Simulation summary

| Formula | Case | Theory | Remark | Result |
|---|---|---|---|---|
| amorphous RuO₂ film on Ru(0001) bearing 3.8 OH/nm² (model of the native oxide on Ru) | reaction MoCl5 → MoCl4* + Cl* at a full inhibitor layer of acetylacetone (enol) (bound by Hacac + OH* → C5H7O2* + H2O; 2.5 per nm²), less one molecule per cell,, surface cell area 1.57 nm² | r2SCAN+rVV10 | one patch of a glass that a learned potential made | Bader charge of the reacting Ru atom at the transition state 1.34 e; Bader charge of the reacting Mo atom at the transition state 2.21 e; Bader charge of the reacting Cl atom at the transition state -0.47 e |
| clean (0001) facet of Ru | reaction Ru(EtCp)(dmpd) → C14H19Ru* + H* (by C-H scission; Ru(EtCp)(dmpd) = (2,4-dimethylpentadienyl)(ethylcyclopentadienyl)ruthenium) at a full inhibitor layer of ethanol (bound by EtOH → C2H5O* + ½ H2; 5.7 per nm²), surface cell area 1.57 nm² | r2SCAN+rVV10 | an unconfirmed saddle; the inhibitors move aside, over an unknown barrier | Bader charge of the reacting Ru atom at the transition state 0.09 e; Bader charge of the reacting C atom at the transition state -0.15 e; Bader charge of the reacting H atom at the transition state -0.07 e |